First-principles data

gaseous VS, name: vanadium monosulfide by ωB97M-V//ωB97X-D3(BJ) (remark: spin-contaminated) -> energy of the optimised cation relative to the vertically ionised molecule -0.02 eV
antipolar orthorhombic (Pbca) Hf0.5Zr0.5O2 with Ca on 3.12% of the cation sites and compensating vacancies on 1.56% of the O sites, clamped to the polar phase's (001) plane at +2% biaxial strain, in its own lowest orientation, one quasi-random Zr16Hf15CaO63 cell by r²SCAN+rVV10 -> cell volume per cation 34.10 Å^3, average biaxial film stress σ_f (compressive negative) 6.4 GPa
Si-I, V_Si–Oᵢ complex, spin magnetic moments of 0 and 1 μB in charge states 0 and -1, respectively by r²SCAN -> mass-weighted lattice relaxation ΔQ between the 0 and -1 charge states 1.75 amu^½ Å, largest atom displacement on changing charge state, 0/-1 0.13 Å
reaction Hacac* → acac* + H* on Si-terminated IrSi(011) (axes b < a < c), Hacac: acetylacetone (enol), acac: acetylacetonate by harmonic transition-state theory on rev-vdW-DF2 (remark: this method missed its lab check on barriers) -> log10(k_f/s⁻¹) at 200 °C 11.3, log10(k_f/s⁻¹) at 300 °C 11.6, log10(k_f/s⁻¹) at 400 °C 11.8, log10 of the reverse rate coefficient in s⁻¹ per surface site at 300 °C, for unit coverages of the reacting species 7.4, log10 γ at 300 °C, γ = reaction probability per gas-surface collision 0.0
gaseous Zr(OH), name: hydroxozirconium by CCSD(T)//ωB97X-D3(BJ) (remark: not checked against measurements; spin-contaminated) -> vertical detachment energy of the anion 0.60 eV
clean TiN(100) surface, reaction MoO2Br2 → MoO2Br2* (between the inhibitors) at a full inhibitor layer of aniline (bound by aniline → C6H6N* + ½ H2; 4.5 per nm²), in-plane cell area 1.78 nm² by rev-vdW-DF2//r²SCAN+rVV10 (remark: not checked against measurements) -> reaction energy with the products still adsorbed, referenced to the separated reactants -1.99 eV
gas-phase dissociative ionization e⁻ + SnMe2F2 → SnMe2F + F⁺ + 2 e⁻ by B2GP-PLYP-D3(BJ)//ωB97X-D3(BJ) (remark: not checked against measurements) -> thermodynamic threshold energy at 0 K 22.54 eV
gaseous TaF3⁺, doublet, cation of: tantalum trifluoride by ωB97X-D3(BJ) -> harmonic vibrational wavenumber (mode 1 of 6, in increasing order) 39 cm^-1, harmonic vibrational wavenumber (mode 2 of 6, in increasing order) 177 cm^-1, harmonic vibrational wavenumber (mode 3 of 6, in increasing order) 178 cm^-1, harmonic vibrational wavenumber (mode 4 of 6, in increasing order) 784 cm^-1, harmonic vibrational wavenumber (mode 5 of 6, in increasing order) 784 cm^-1, harmonic vibrational wavenumber (mode 6 of 6, in increasing order) 784 cm^-1
Mg-doped, O-deficient tetragonal ZrO₂ (P42/nmc) with Mg on 3.12% of cation sites and compensating vacancies on 1.56% of O sites, lattice-matched to the polar phase's (111) plane under -1% biaxial strain, own minimum-energy orientation, cation disorder from a single Zr₃₁MgO₆₃ SQS by HSE06 on r²SCAN+rVV10 geometries (remark: not checked against measurements) -> calculated bandgap (counting any defect levels) 5.64 eV
gaseous Mg(O2CH), name: (formato)magnesium by binary-encounter-Bethe (BEB) theory on Hartree-Fock orbitals with an ωB97M-V threshold (remark: not checked against measurements) -> maximum total EI cross section 7.06 Å², electron energy at which the ionization cross section peaks 74 eV
SiO₂ (amorphous, 4.1 surface OH per nm²), N atom (in a molecule with no bond to the surface; bonded to 3 H; accepting an H bond from O, donating an H bond to O) of intact adsorbed NH3, 0.69 nm⁻² coverage by HSE06 ΔSCF on r²SCAN+rVV10 geometries (remark: its lab check passed, but had no case like this; one small patch, and a learned potential made the glass; the surface is metastable, as it has a lower form) -> N 1s binding energy (referenced to the vacuum level of the adsorbate-free surface, calibrated to one measured line) 405.67 eV
CH₃CNCH₃* → CH₃NCCH₂* + H* on Al₃Sc(111) by non-spin-polarized r²SCAN+rVV10//rev-vdW-DF2 in VASP (remark: the same calculation in rev-vdW-DF2 missed its lab check; these minima needn't be the lowest) -> intrinsic forward barrier from the minimum immediately before the transition state 0.883 eV, E_TS − E(local minimum just after the TS) 0.772 eV
gaseous Hf(NH2)2(NMe2)2, name: diamidobis(dimethylamido)hafnium by ωB97M-V//ωB97X-D3(BJ) (remark: not checked against measurements) -> VIE 7.83 eV, adiabatic ionization energy 7.09 eV
gas-phase ion-pair formation e⁻ + ZnEtF → ZnF⁻ + C2H5⁺ + e⁻ by B2GP-PLYP-D3(BJ)//ωB97X-D3(BJ) (remark: not checked against measurements) -> thermodynamic threshold energy at 0 K 9.13 eV
the reaction Al(CH3)Cl* → Al(CH3)* + Cl* on Mo(111) by harmonic transition-state theory on rev-vdW-DF2 (remark: this method missed its lab check on barriers) -> log10(k_f/s⁻¹) at 200 °C 10.6, log10(k_f/s⁻¹) at 300 °C 11.0, log10(k_f/s⁻¹) at 400 °C 11.3, log10 of the reverse rate coefficient in s⁻¹ per surface site at 300 °C, for unit coverages of the reacting species 8.7
free pair of neutral beryllium and tungsten atoms, lowest potential curve found, separated-atom asymptote set to zero by scalar-relativistic ωB97M-V (remark: not checked against measurements; lacks spin-orbit coupling, which matters here) -> energy relative to the separated atoms at R = 1.3 Å 9.915 eV, energy relative to the separated atoms at R = 1.4 Å 6.501 eV, energy relative to the separated atoms at R = 1.5 Å 4.231 eV, energy relative to the separated atoms at R = 1.6 Å 2.718 eV, energy relative to the separated atoms at R = 1.8 Å 0.729 eV, energy relative to the separated atoms at R = 2 Å -0.590 eV
amorphous In-Ga-Zn-O (In:Ga:Zn = 5:1:6), O atom (bonded to 4 Zn at 1.89 to 2.03 Å) (the higher in coupling of 2 such), undefected host, quenched structure no. 2 by HSE06 on r²SCAN geometries (remark: such values missed their lab check; a learned potential made the glass) -> ¹⁷O quadrupolar coupling constant C_Q 2.14 MHz
reaction Co(EtCp)* → Co(cyclo[C(CHCH3)CHCHCHCH])* + H* on Si-terminated CoSi2(111) by harmonic transition-state theory on r²SCAN+rVV10//rev-vdW-DF2 (remark: the same calculation in rev-vdW-DF2 missed its lab check on barriers) -> log10(k_f/s⁻¹) at 200 °C 3.3, log10(k_f/s⁻¹) at 300 °C 5.0, log10(k_f/s⁻¹) at 400 °C 6.3, log10 of the reverse rate coefficient in s⁻¹ per surface site at 300 °C, for unit coverages of the reacting species 4.9
Au (Fm3̄m, no. 225), substitutional Co solute on the Au site at a coherent (111) twin boundary by r²SCAN (remark: an electronic state is unsure) -> local magnetic moment on Co in the site adjacent to the fault plane 2.03 Bohr magnetons, μ(Co) far from the fault 2.06 Bohr magnetons
W(110) (clean surface), reaction [C2H5O]* + Mo(PhEt)2 → [C2H5O]Mo(PhEt)* + PhEt (Mo(PhEt)2 = bis(ethylbenzene)molybdenum) at a full inhibitor layer of ethanol (bound by EtOH → C2H5O* + ½ H2; 6.7 per nm²), in-plane cell area 1.48 nm² by optB88-vdW//r²SCAN+rVV10 (remark: not checked against measurements; from a constrained structure, not a true saddle; its electronic state is in doubt) -> E_TS − E(separated reactants) 4.96 eV, transition-state energy relative to the adsorbed state 5.91 eV
the reaction Pt(PF3)* → Pt* + PF3* on Si-terminated PtSi(011) (axes b < a < c) by rev-vdW-DF2 -> transition-state Pt–P bond length for the bond being broken 3.18 Å, abs(ν_imag) at the TS, rigid slab 45 cm^-1, Bader charge on the adsorbate in the transition state (net) -0.89 e, ZPE(TS) − ZPE(reactant state) -0.05 eV
first intermediate in the aqueous cleavage of the Si-N bond of SiH(NH2)2-NHSiH3 (a cluster model of hydrogen-rich nitride or polysilazane) by acid hydrolysis with H3O⁺, 3 further explicit waters, etchant at 1 mol/L, associative path; at this point: adduct by ωB97M-V/SMD//B3LYP-D4 -> Wiberg bond order between the central Si and the leaving N 0.78, intrinsic atomic orbital partial charge on the central silicon atom 1.50 e, IAO charge on the leaving N -1.19 e, Wiberg bond order of the new Si–O bond 0.41
a-Al₂O₃ with an OH site density of 7.2 sites/nm², reaction O-H* + AlMe2(OiPr) → O-AlMe2* + iPrOH (AlMe2(OiPr) = isopropoxodimethylaluminium), cell footprint 1.11 nm², gas pressure set to 10 Pa by transition-state theory on ωB97M-V//r²SCAN+rVV10 (remark: r2SCAN+rVV10 missed its lab check on sticking probabilities; an unconfirmed saddle; one patch of a glass that a learned potential made; the slab has a lower form; with estimated vibrations) -> log10 of the reactive uptake coefficient at 250 °C 0.0
NiAl (Pm3̄m, no. 221), isolated [100] nanowire with a diameter of 1.71 nm, made, modeled as a periodic Al₂₈Ni₂₈ cell of 56 atoms by RPBE on rescaled r²SCAN geometries (remark: this method missed its lab check on elements' work functions) -> work function 4.37 eV
amorphous ZrO2, one Kr atom, at one cell's lowest site, centred 2.08 Å from the nearest atom of the undisturbed glass, closest contact Kr to O 2.70 Å by r²SCAN on r²SCAN+rVV10 geometries (remark: not checked against measurements; a learned potential made the glass) -> solution energy (relative to the free gas, negative if bound) 2.34 eV
amorphous In-Ga-Zn-O (In:Ga:Zn = 1:2:1), Ga atom (bonded to 4 O at 1.77 to 1.90 Å), undefected host, quenched structure no. 4 by LAK on r²SCAN geometries (remark: such values missed their lab check; a learned potential made the glass) -> nuclear quadrupole coupling constant C_Q of ⁷¹Ga 24.5 MHz
a 2-atom Ir cluster on bare MgO(100), unreacted with the surface by PBEsol (remark: the same calculation in r2SCAN+rVV10 missed its lab check) -> energy of the heaped or upright form less the flat-lying form 0.05 eV
Co (P6₃/mmc, no. 194), isolated [101̄0] nanowire with a diameter of 0.56 nm, made, longitudinal transport at 300 K, 10 atoms per period by PBEsol (remark: not checked against measurements; a lower magnetic state may have been missed) -> conductance in the ballistic limit 3.81 G₀, conductance per unit cross-section in the ballistic limit 1.21 ×10¹⁵ S/m², per-area ballistic conductance ratio (G/A)/(G/A)_bulk 1.12, σ/σ_bulk (same constant τ) 1.28, ratio of majority-spin to total ballistic conductance 54 %
Si(SiCl₃)Cl₂ + H⁻ channel of DEA to gaseous Si₂HCl₅, parent molecule: pentachlorodisilane by ωB97M-V//ωB97X-D3(BJ) (remark: not checked against measurements) -> thermodynamic threshold energy at 0 K 2.98 eV
Mo(CO)₆ on the AlN(0001) surface with 3/4 ML NH₂ and 1/4 ML NH₃ on the top Al atoms, 1.00 intact molecules per nm² by rev-vdW-DF2//r²SCAN+rVV10 (remark: not checked against measurements; the slab has an unscreened polarization field) -> binding energy to the surface (negative if bound) -0.35 eV
free-standing (110) slab of polar orthorhombic (Pca21) HfO₂ with 8 cation layers, c-axis polarization, 5 H₂O added to each side of the slab, in-plane cell area 36 Å² by LDA on r²SCAN+rVV10 geometries (remark: not checked against measurements; some molecules are loosely bound and turn easily; sensitive to the arrangement of H) -> abs. face-to-face vacuum-level offset 0.22 eV
surface reaction SiH₄(ads) → SiH₃(ads) + H(ads) on C49-TiSi₂(021) with Si termination (lattice parameters a < c < b) by harmonic transition-state theory on RPBE//rev-vdW-DF2 (remark: the reactant is unbound in this method, so this means little) -> log10(k_f/s⁻¹) at 200 °C 11.5, log10(k_f/s⁻¹) at 300 °C 11.7, log10(k_f/s⁻¹) at 400 °C 11.8